rVV10 gives bromine (Br) [Cmce, orthorhombic] (remark: doubtful) a me* of 1.54 m0.
GFN1-xTB (tight binding) predicts that the titanium vanadium carbide Ti2V2C3 [R3m, rhombohedral] (-2% biaxial strain parallel to (0001)) has an average volume per atom of 9.8 Å³/atom.
optPBE-vdW predicts that Mg3Be2Se2Te3 [Imm2, orthorhombic] has a me* of 0.22 m0.
WC gives the calcium lutetium oxide Ca2Lu2O5 [P4/mmm, tetragonal] an average volume per atom of 15.0 Å³/atom.
SevenNet-l3i5 (machine-learned potential) gives Lu2AsSb [R-3m] (remark: without LO-TO splitting) a highest phonon wavenumber at q = 0 (without LO–TO splitting) of 160 cm⁻¹.
vdW-DF-cx gives CsLi3Ta4O12 [Im-3] a computed minimum direct band gap of 2.432 eV.
SCAN+rVV10 gives MgCd2Hg2Te5 [Imm2] a computed bandgap energy of 0.37 eV.
MACE-MPA-0 (machine-learned potential) gives Zr2CrIr2CuGa2 [P-4m2, tetragonal] a G_Hill of 22.96 GPa, an isotropic Young's modulus in the Voigt–Reuss–Hill (VRH) scheme of 65.97 GPa, a C11 of 253.2 GPa, a C12 of 106.2 GPa, a C13 of 156.8 GPa and a C33 of 214.9 GPa.